Q: What does LDA (VWN) give for PdPtGe₂ (space group Pmn2₁) (remark: doubtful: it includes the strain energy of another functional's geometry)?
A: The energy of mixing from PtGe and PdGe in the Pnma structure is -12.84 meV/atom.